First-principles data

According to DFT-LDA, Ti4InGeC2 [P-6m2] (remark: doubtful: it includes the strain energy of another functional's geometry) has a formation energy of -0.83 eV/atom.
At the HSE level, MoSi2C3 [P3m1] (remark: doubtful: it includes the strain energy of another functional's geometry) shows a formation energy of 0.14 eV/atom.
At the r²SCAN-L level, PdZn2 [Fm-3m] shows a formation energy of -0.23 eV/atom.
According to PET-MAD-S 1.6 (machine-learned potential), Pt4Ge4Te3S [R3] has a formation energy of -0.51 eV/atom.
At the DFT-LDA level, Ba2BN2I [R-3m] shows a formation energy of -1.70 eV/atom.
According to GGA-PBEsol, Ca2AlSi3 [Imm2] has a formation energy of -0.42 eV/atom.
According to DFT-LDA, AlTaO4 (aluminum tantalate) [I41md] (remark: doubtful: it includes the strain energy of another functional's geometry) has a formation energy of -3.32 eV/atom.
According to r²SCAN+rVV10, BaCaZnIn [F-43m] has a formation energy of -0.34 eV/atom.
According to DFT-LDA, Hg4STe3 [R3m] (remark: doubtful: it includes the strain energy of another functional's geometry) has a formation energy of -0.12 eV/atom.
At the GGA-PBEsol level, CoCuAl4 [R-3m] shows a formation energy of -0.25 eV/atom.
According to r²SCAN+rVV10, IrAu3 [I4/mmm] has a formation energy of 0.39 eV/atom.
At the PET-OMat-S (machine-learned potential) level, Na2ThAs2 [P-3m1] shows a formation energy of -0.84 eV/atom.
At the HSE level, TiRu2RhAl2 [P4mm] shows a formation energy of -1.08 eV/atom.
According to MACE-MPA-0 (machine-learned potential), CdHgC4N4S4 [I-4] (remark: doubtful: it relaxed to a cell whose proportions differ from the given one's by over 8%) has a formation energy of 0.10 eV/atom.
According to optB88-vdW, Ba2TeI2 [R-3m] has a formation energy of -2.05 eV/atom.
At the HSE level, Pd3Sn4 [C2/m] shows a formation energy of -0.57 eV/atom.